DFT results

Q: What does HSE06 give for Sc4Ta2O11 (space group P-1)?
A: The computed smallest direct gap is 5.281 eV.

Q: What does SCAN+rVV10 give for CoCuBi₃ (space group P6₃mc, no. 186) (remark: doubtful: it includes the strain energy of another functional's geometry)?
A: The ΔEf is 0.29 eV per atom.